Task: estimate the r2SCAN result for monoclinic PdDy₂Ge (space group P2₁/m).
Answer: mass per unit volume 9.21 g/cc, formation energy with respect to competing phases 16 meV per atom and DOS at EF 0.20 per eV per atom

Q: What does r2SCAN give for olivine-type Mn2SiS4 (space group Pnma)?
A: The mass per unit volume is 3.21 g/cc, the formation energy with respect to competing phases is -5 meV per atom and the E_coh is 4.25 eV atom⁻¹.
In the lab, Mn2SiS4 (phase not stated) shows a density of 3.157 g/cm³ (single crystal, orthorhombic, X-ray density).

Q: What does r2SCAN give for Fe2Pt (space group I41/amd)?
A: The mass per unit volume is 12.69 g/cc, the formation energy with respect to competing phases is 34 meV per atom, the E_coh is 5.22 eV atom⁻¹ and the DOS at EF is 0.64 per eV per atom.

Task: estimate the r2SCAN result for hexagonal SnCuY₃Se₇ (space group P6₃).
Answer: mass per unit volume 5.67 g/cc, formation energy with respect to competing phases 33 meV per atom and E_coh 4.59 eV atom⁻¹
Experimentally, it has a density of 5.8564 g/cm³ (hexagonal, calculated from X-ray cell).

Task: estimate the r2SCAN+rVV10 result for orthorhombic BiSeI (space group Pnma).
Answer: mass per unit volume 6.95 g/cc, formation energy with respect to competing phases -20 meV per atom and E_coh 2.73 eV atom⁻¹
In experiments on BiSeI (Pnma), the density is 7.16 g/cm³ (298 K, X-ray).

Q: What does r2SCAN give for NaTlO (space group C2/m)?
A: The mass per unit volume is 6.91 g/cc and the E_coh is 3.03 eV atom⁻¹.

Q: What does r2SCAN give for hexagonal ScHBr₂ (space group P6₃/mmc)?
A: The mass per unit volume is 4.22 g/cc, the formation energy with respect to competing phases is 5 meV per atom and the E_coh is 3.77 eV atom⁻¹.

Task: estimate the r2SCAN result for Ba2CuS3 (space group Immm).
Answer: mass per unit volume 4.42 g/cc, formation energy with respect to competing phases 43 meV per atom and DOS at EF 0.11 per eV per atom

Q: What does r2SCAN+rVV10 give for tetragonal HgIrGd₂ (space group P4/mmm)?
A: The mass per unit volume is 12.83 g/cc, the formation energy with respect to competing phases is 5 meV per atom, the E_coh is 4.88 eV atom⁻¹ and the DOS at EF is 0.65 per eV per atom.

Task: estimate the r2SCAN result for monoclinic Ca₃Si₄P₆ (space group P2₁/m).
Answer: mass per unit volume 2.54 g/cc, formation energy with respect to competing phases 59 meV per atom and E_coh 4.20 eV atom⁻¹

Task: estimate the r2SCAN+U result for tetragonal ZnCu₂O₄ (space group I4₁/amd).
Answer: mass per unit volume 5.59 g/cc and formation energy with respect to competing phases 75 meV per atom

Q: What does r2SCAN give for monoclinic Cu₂SiSe₃ (space group Cc)?
A: The mass per unit volume is 5.25 g/cc, the formation energy with respect to competing phases is 19 meV per atom and the E_coh is 3.69 eV atom⁻¹.
In the lab, it shows a density of 5.15 g/cm³ (β, monoclinic).